Within hybrid DFT (HSE06), an O vacancy near the interface of amorphous Al2O3 on bixbyite In2O3(001) (2.4 Å into the bixbyite In2O3 from interface 1, total charge 0, reaction: the O vacancy + H2 → 2 H on its cations) (remark: one path at one site in one model; the products have a lower arrangement; not checked against measurements) is found to have an activation energy of the reverse reaction of 1.35 eV and a ΔE = E_final − E_initial of -0.92 eV.
The etch step (*O)3Si(CF3) + HF(g) + H2O(g) → (*O)2SiF(CF3) + *OH + H2O(g) (HF breaking the Si-O back bond, with H2O as the proton's relay) on low-cristobalite SiO₂(101) carrying 4.9 single silanol (≡Si–OH) sites per nm² (cell area 1.63 nm²) was studied in HSE06-D3(BJ)//r²SCAN+rVV10 with a CCSD(T) cluster correction (remark: r2SCAN+rVV10 missed its lab check on barriers; a lower path may exist; the product is barely a minimum; the saddle may be that of another motion), where its reverse barrier from the adsorbed products equals 0.01 eV.
Within hybrid DFT (HSE06), vacant O site near the boundary between non-crystalline HfO₂ and non-crystalline In₂O₃ (0.5 Å into the amorphous In2O3 from interface 2, total charge +1, reaction: H in the O vacancy → the vacancy + H on a nearby anion) (remark: one path at one site in one model; an end point may not be fully relaxed; may include a change elsewhere in the stack; the products have a lower arrangement; not checked against measurements) is found to have an activation energy of the reverse reaction of 0.73 eV and a ΔE = E_final − E_initial of 0.28 eV.
a Ge dangling bond (backed by three Ge) near the interface of Al2O3 on Ge(001) (0.6 Å into the Ge from interface 2, the lower (001) face of Ge against Al2O3, total charge +1, reaction: Ge-H + H on an anion → bare Ge + H2) was studied in HISS (remark: one path at one site in one model; the end was held apart, and is no minimum; a doubtful saddle; no saddle lies above both ends; not checked against measurements), where its activation energy of the reverse reaction equals 0.00 eV.
a Si dangling bond (backed by two Si and one O) near the interface of HfO2 on Si(001) (0.4 Å into the Si from interface 1, the upper (001) face of Si against HfO2, total charge 0, reaction: Si• + H2O → Si-OH + H) was studied in HISS (remark: one path at one site in one model; the released atom ends up bonded, not free; an end point may not be fully relaxed; more than one step, with one saddle converged; not checked against measurements), where its activation energy of the reverse reaction equals 0.95 eV.
a Si dangling bond with mixed back-bonding (two O, one Si) near SiO₂-covered Si(110) (1.4 Å into the amorphous SiO2 from interface 1, total charge 0, reaction: Si-H + H2O → Si-OH + H2) was studied in HISS (remark: one path at one site in one model; the products have a lower arrangement; not checked against measurements), where its activation energy of the reverse reaction equals 1.98 eV and its ΔE = E_final − E_initial equals -0.10 eV.
Within r²SCAN+rVV10, a Si dangling bond (backed by two Si and one O) near the interface of HfO2/SiO2 on Si(001) (0.5 Å into the Si from interface 4, the lower (001) face of Si against SiO2, total charge 0, reaction: among the atoms of Si-H + HF, a step that breaks Si-H, O-H and Hf-F and forms Si-F, Hf-H and H-H) (remark: one path at one site in one model; a more direct path may be much lower; not checked against measurements) is found to have an activation energy of the reverse reaction of 2.62 eV.
Within rev-vdW-DF2//r²SCAN+rVV10, the reaction Ge2H6(g) → GeH3* + GeH3* (dissociative adsorption; GeH3 goes to the Si atom and GeH3 to the C atom) at the two atoms of one dimer (bare Si and bare C) on otherwise H-covered Si(001)-2×1 (2.36 nm² cell) (remark: r2SCAN+rVV10 missed its lab check on barriers; other bonds change too; the product isn't quite the equation's) is found to have a reverse reaction barrier of 1.08 eV.
vacant O site near the boundary between non-crystalline HfO₂ and non-crystalline SiO₂ (5.5 Å into the amorphous HfO2 from interface 1, total charge +2, reaction: H in the O vacancy + H on a nearby anion → the vacancy + H2) was studied in HISS (remark: one path at one site in one model; the products have a lower arrangement; not checked against measurements), where its activation energy of the reverse reaction equals 0.37 eV and its ΔE = E_final − E_initial equals 0.81 eV.
Within HISS, a near-interface N-Si2 dangling bond in the Si₂N₂O/Si(001) system (0.9 Å into the amorphous Si2N2O from interface 1, total charge +1, reaction: N-H + H in a bond of the channel → bare N + H2) (remark: one path at one site in one model; the atom ends bonded to another, not bare; a route with other bond changes is lower; an end point may not be fully relaxed; more than one step, with one saddle converged; not checked against measurements) is found to have an activation energy of the reverse reaction of 1.25 eV.
The etch step *MoF4 + *F → MoF5(g) (the Mo is an adatom, and takes F from the terrace) on Mo(110) with 8.0 F per nm² on its terrace (1.12 nm² cell) was studied in RPBE//r²SCAN+rVV10 (remark: not checked against measurements; a higher saddle may lie on the way; the product is barely a minimum), where its reverse barrier from the adsorbed products equals -0.03 eV.
Within r²SCAN+rVV10, host Al-O bond close to the interface of an amorphous Al₂O₃ film on amorphous InGa₃Zn₂O₈ (1.9 Å into the amorphous Al2O3 from interface 1, total charge 0, reaction: Al-O + H2 → Al-H + H-O) (remark: one path at one site in one model; the bonds that change differ from those named; the end is hardly a minimum; not checked against measurements) is found to have an activation energy of the reverse reaction of 0.02 eV and a ΔE = E_final − E_initial of 0.85 eV.
a near-interface N-Si2 dangling bond in the Si₄O₅N₂/Si(001) system (4.6 Å into the amorphous Si4O5N2 from interface 2, total charge 0, reaction: N• + H2 → N-H + H) was studied in r²SCAN+rVV10 (remark: one path at one site in one model; not checked against measurements), where its activation energy of the reverse reaction equals 0.60 eV.
Within HISS, a Si dangling bond (backed by two Si and one O) near the interface of Al2O3 on Si(001) (0.6 Å into the Si from interface 1, the upper (001) face of Si against Al2O3, total charge +1, reaction: Si-H + H on an anion → bare Si + H2) (remark: one path at one site in one model; the end is hardly a minimum; the same calculation in HSE06 missed its lab check) is found to have an activation energy of the reverse reaction of 0.02 eV and a ΔE = E_final − E_initial of 1.35 eV.
an N dangling bond bonded to two Al and one Ga, close to the interface of Si₃N₄ on polar Al₀.₂₅Ga₀.₇₅N faces (0.8 Å into the Al0.25Ga0.75N from interface 2, the N face, (000-1), of Al0.25Ga0.75N against Si3N4, total charge 0, reaction: N-H + H′2 → N-H′ + HH′) was studied in hybrid DFT (HSE06) (remark: one path at one site in one model; an end point may not be fully relaxed; more than one step, with one saddle converged; the path dips below its end; not checked against measurements), where its activation energy of the reverse reaction equals 0.93 eV.
The etch step *GaCl2 + *N + HF(g) + H2O(g) → *GaCl2-F + *N-H + H2O(g) (HF splitting its H-F bond over GaCl2 and N, with H2O as the proton's relay) on GaN(0001), with three Cl for every four top Ga atoms (1.05 nm² cell) was studied in HSE06-D3(BJ)//r²SCAN+rVV10 (remark: not checked against measurements; a higher saddle may lie on the way; other bonds change too; the polar slab has an unscreened field; the product isn't quite the equation's; the saddle covers only a later part of the step; the saddle covers only part of the step), where its reverse barrier from the adsorbed products equals 1.29 eV.